Computed values

When the titanium palladium antimonide Ti$_2$Pd$_8$Sb (C2/m) is calculated with r²SCAN, the mean Bader atomic volume of titanium is 9.5 Å3, the mean Bader atomic volume of palladium is 16.8 Å3 and the mean Bader atomic volume of antimony is 17.9 Å3.

When VCoRuAl intermetallic (F-43m) is calculated with r²SCAN, the mean Bader atomic volume of vanadium is 9.3 Å3, the mean Bader atomic volume of cobalt is 14.2 Å3, the mean Bader atomic volume of ruthenium is 21.3 Å3 and the mean Bader atomic volume of aluminum is 5.4 Å3.

When Sr$_3$Cu$_4$Ga$_4$ intermetallic (Immm) is calculated with r²SCAN, the mean Bader atomic volume of strontium is 19.5 Å3, the mean Bader atomic volume of copper is 20.7 Å3 and the mean Bader atomic volume of gallium is 23.9 Å3.

We ran r2SCAN+U on F7 Fe5 O3 (C2) and found that its mean Bader atomic volume of iron is 8.5 Å3, its mean Bader atomic volume of oxygen is 13.7 Å3 and its mean Bader atomic volume of fluorine is 12.6 Å3.

When Nb$_5$Fe$_6$Al intermetallic (Immm) is calculated with r²SCAN, the mean Bader atomic volume of niobium is 14.4 Å3, the mean Bader atomic volume of iron is 14.8 Å3 and the mean Bader atomic volume of aluminum is 9.2 Å3.

We ran r²SCAN on Y$_2$Au$_3$Zn intermetallic (Fmmm) and found that its mean Bader atomic volume of yttrium is 15.4 Å3, its mean Bader atomic volume of gold is 26.3 Å3 and its mean Bader atomic volume of zinc is 16.7 Å3.

When the titanium sulfide TiS$_2$ (R-3m) is calculated with r2SCAN+rVV10, the mean Bader atomic volume of titanium is 8.6 Å3 and the mean Bader atomic volume of sulfur is 25.1 Å3.

When (NH$_3$OH)$_2$SiF$_6$·2H$_2$O (C2/c) is calculated with r2SCAN+rVV10, the mean Bader atomic volume of nitrogen is 10.4 Å3, the mean Bader atomic volume of hydrogen is 1.9 Å3, the mean Bader atomic volume of silicon is 2.3 Å3, the mean Bader atomic volume of oxygen is 15.7 Å3 and the mean Bader atomic volume of fluorine is 13.7 Å3.